Simulation summary

In$_{14}$NbTe$_{14}$ (space group No. 2) was studied in r2SCAN+rVV10, where its formation energy equals -0.33 eV atom⁻¹.